When Al1 Cu1 Te2 (R3m, No. 160) (+3% [11̄00] uniaxial strain) is calculated with PET-OMAD-S (machine-learned potential) (remark: without LO-TO splitting), the highest optical phonon frequency at Γ is 362 cm^-1.

When Bi2 F8 Hg1 (C2/m, No. 12) is calculated with HSE (remark: without LO-TO splitting), the highest optical phonon frequency at Γ is 510 cm^-1.

When Pb2Sn2SeTe3 (R3m) (+0.5% biaxial strain in the (0001) plane) is calculated with rev-vdW-DF2, the energy relative to the unstrained structure is 0.290 meV per atom and the half-trace of the in-plane stress tensor (compression negative) is 0.308 GPa.

We ran GGA-PBEsol on Mo2SiGe3 (C2) and found that its E_form is -0.22 eV/atom.

When As1 Ga1 P4 Sb4 (Imm2, No. 44) is calculated with r²SCAN, the ρ is 4.714 g/cc, the ⟨dNN⟩ is 2.568 Å, the a is 3.846 Å, the lattice parameter b is 3.866 Å, the cell length c is 35.80 Å and the average distance from the Sb site to its 4 nearest neighbors is 2.706 Å.

We ran GGA-PBEsol on Ge1 Mo1 Y1 (P4/nmm, No. 129) (fixed YTaGe cell) and found that its mean density of states in a window of roughly ±0.2 eV centred on EF is 0.967 states/eV per atom, its spin polarization around the Fermi energy is -12.07 % and its largest local spin magnetic moment μ_spin is 0.058 μ_B.

When C1 N2 Nb3 Ti1 (Imm2, No. 44) is calculated with GGA-PBEsol, the Debye temperature derived from elastic moduli is 655.0 K.

When Ir3 V1 Y2 (R3̄m, No. 166) is calculated with HSE12s, the calculated E_gap is 0.00 eV.

We ran GGA-PBEsol on LaSc4 (I4/mmm) and found that its bulk modulus is 48 GPa.

We ran r²SCAN+D3(BJ) on Ag2 Li2 S4 Ti1 (I4̄2m, No. 121) and found that its mean electronic dielectric constant ε∞ is 5.383 and its n∞ (orientational average) is 2.320.

When Fe1 Pt5 (Cmmm, No. 65) is calculated with r²SCAN, the lowest zone-center optical phonon frequency (negative if imaginary) is 93.53 cm^-1.

We ran GAM on Al2 In3 P2 Sb3 (R3m, No. 160) (under biaxial strain of -3% in the (0001) plane) (remark: without LO-TO splitting) and found that its highest optical phonon frequency at Γ is 407 cm^-1.

We ran HSE on ZnCd5S4Te2 (P1) and found that its excess enthalpy over a mechanical mixture of Imm2 Zn₃S₂Te and Imm2 Cd₃S₂Te is 7.347 meV per atom.

We ran r²SCAN on Al1 In1 P1 Sb1 (P222₁, No. 17) and found that its a is 6.023 Å, its lattice parameter b is 6.030 Å, its cell length c is 6.005 Å, its ρ is 4.486 g/cc and its ⟨dNN⟩ is 2.530 Å.

We ran r²SCAN on Bi1 Br6 Hg1 Rb1 (P312, No. 149) and found that its volume per atom is 39.3 Å^3/atom.

We ran HSE on Cs2 P2 Pt1 (Cmcm, No. 63) and found that its calculated E_gap is 1.66 eV.